Calculated properties

rhombohedral indium gallium zinc oxide (space group R3m), Er_Ga defect, ordered structure, neutral charge state, defect concentration 1×10²⁰ cm⁻³ | PBEsol (partly with r²SCAN force constants) + T-matrix and Boltzmann transport (remark: the same calculation in r2SCAN missed its lab check; the real, disordered material conducts heat much less well) | mean phonon-defect scattering rate from the mass change alone (1.5 THz) 1.6 ns⁻¹ | mean phonon-defect scattering rate from the mass change alone (4 THz) 38 ns⁻¹